Simulation summary

Formula & Symmetry & System & Functional & Remark & Result \\
\hline
In₂ScSe₄ & R-3m, no. 166 & nanosheet, 1L & r2SCAN+D3(BJ) & - & density of states within about 0.2 eV of the Fermi energy 0.508 states/eV per atom \\
Co₃Si₂ & P-3m1, no. 164 & antimony on the silicon site, substituted fraction x = 1/12 & mBEEF & - & density of states within about 0.4 eV of the Fermi energy 0.333 states/eV per atom \\
Mg15PdC8 & F-43m & - & r2SCAN & doubtful: the moment doesn't fit the electron count, so bands are partly filled on this k-mesh & largest atomic spin magnetic moment 0.349 μ_B \\
Sc₂SiSe & R-3m, no. 166 & (11-20) facet, t_film = 7.6 Å & HSE06 & - & density of states within about 0.2 eV of the Fermi energy 0.139 states/eV per atom \\
AlPd₅Sc₂ & Pbam, no. 55 & lanthanum on the scandium site, substituted fraction x = 1/8 & r2SCAN & - & a-axis lattice constant 5.631 Å; b-axis lattice constant 11.09 Å; unit-cell edge length c 4.147 Å; mean dopant–neighbour distance over the 12 closest atoms 2.965 Å; ΔV_atom/V_atom 2.709 % \\
Al₅Fe₃ & P4/mmm, no. 123 & - & r2SCAN & - & V/N 12.2 Å^3/atom \\
HfSrSb₂ & R-3m, no. 166 & - & HSE06 & - & density of states within about 0.4 eV of the Fermi energy 0.154 states/eV per atom \\
K₂CsBr₃ & Immm, no. 71 & (010) facet, t_film = 3.4 Å & HSE06 & - & calculated band-gap energy 5.21 eV \\
Fe₂CaSi₂ & I4/mmm, no. 139 & neutral silicon vacancy, 25-atom host supercell & r2SCAN & - & density of states within about 0.4 eV of the Fermi energy 0.526 states/eV per atom; spin polarization near EF 1.04 %; net spin magnetization integrated over the cell 22.41 μ_B; largest atomic spin magnetic moment 2.616 μ_B \\
InRh₂Ba & R-3m, no. 166 & (10-10) facet, t_film = 6.7 Å & PBEsol & - & surface formation energy 1.25 J/m² \\
AlPd₃La₂Si₄ & P-4m2, no. 115 & neutral silicon vacancy (site 1 of 3), 40-atom host supercell & r2SCAN & - & average outward breathing displacement of the defect's nearest neighbours -0.011 Å; maximum displacement of a host atom from its unrelaxed position 0.057 Å \\
PdNiCu & I4mm & - & PBEsol & without LO-TO splitting & ω_max(Γ) 252 cm⁻¹ \\
MnCaCl₆ & - & neutral chlorine vacancy in a sheet, 32-atom host supercell & HISS & - & calculated max. energy gap near EF 2.542 eV; calculated E_LUMO − E_HOMO 2.542 eV; net spin magnetization integrated over the cell 13 μ_B; largest atomic spin magnetic moment 3.809 μ_B \\
MnPt3 & P63/mmc & (0001) surface, 4.5 Å film & PBEsol & - & workfunction 5.32 eV \\
RhSb₃S₈ & R-3m, no. 166 & nanosheet, number of layers: 2 & HSE06+D3(BJ) & - & workfunction 5.26 eV \\
NiPt₂Ru₃ & Cm, no. 8 & - & r2SCAN & - & lowest zone-center optical phonon frequency (negative if imaginary) 97.58 cm⁻¹ \\
ordered Cs₀.₅Rb₁.₅PdH₂ & Amm2, no. 38 & - & PBEsol & doubtful & average electronic part of the relative permittivity 5.338; polarization-averaged long-wavelength refractive index 2.310 \\
ordered Al₀.₅Ga₀.₅SI & Pc, no. 7 & - & rVV10 & - & bulk modulus 21 GPa \\
Ni₂YMgSi₂ & P-3m1, no. 164 & (10-10) facet, t_film = 17.4 Å & LDA & - & workfunction 4.91 eV \\
AuCs₄HCl₂ & P2/m, no. 10 & selenium on the chlorine site (site 1 of 2), substituted fraction x = 1/8 & TASK & doubtful: differences from other cells or methods may come from unequal k-meshes, smearings or other settings & largest atomic spin magnetic moment 0.527 μ_B \\
AgCd2GaSe4 & I-42m & (100) surface, 12.0 Å film & HISS & doubtful: it includes the strain energy of another functional's geometry & surface formation energy 0.57 J/m² \\
SnGa₂MgAs₄ & I-42m, no. 121 & - & B1WC & - & calculated max. energy gap near EF 1.076 eV; calculated E_LUMO − E_HOMO 1.076 eV \\
Ag4HgGe2S7 & Cc & Au substituting for Ag (site 2 of 4), 1 in 8 & WC & - & calculated max. energy gap near EF 0.785 eV; calculated E_LUMO − E_HOMO 0.785 eV \\
MnZrS3 & P21/m & (100) surface, 13.9 Å film & PBEsol & - & density of states within about 0.2 eV of the Fermi energy 0.377 states/eV per atom; spin polarization near EF 27.38 %; largest atomic spin magnetic moment 4.074 μ_B \\